Within harmonic transition-state theory on RPBE//rev-vdW-DF2, Si$_2$H$_6$* dissociation to 2 SiH$_3$* on Rh(111) pre-covered with 6.0 Cl atoms/nm² (1.01 nm² cell) (remark: the path may rise further; only an estimate, as no saddle converged; further bonds break past the saddle) is found to have a log10 of the reaction probability per collision from the gas (300 °C, if the layer doesn't block it) of -5.2.
the reaction AlBrCl2* → AlBrCl* + Cl* on Al-terminated Al3Ti(110) was studied in r²SCAN+rVV10//rev-vdW-DF2 (remark: this method puts whole depositions too far uphill), where its reaction energy (each species adsorbed separately) equals 0.20 eV.